Simulation summary

When thermal ALD of MoSi2 on Mo/Si-terminated tetragonal MoSi2(110) from MoBr4, then SiH2I2 (doses: 10 Pa for 2 s then 100 Pa for 10 s, with 5 s purges) is calculated with a mean-field microkinetic model on r2SCAN+rVV10//rev-vdW-DF2 (worse than guessing on published processes) (remark: this model missed its lab check; growth from the precursor alone may be false; some by-products' volatility is assumed; self-limited growth; the outcome rests on a by-product's vapour pressure, which is very unsure), the net Mo growth per cycle (400 °C) is 9.3 atoms/nm² and the net Si growth per cycle (400 °C) is 19 atoms/nm².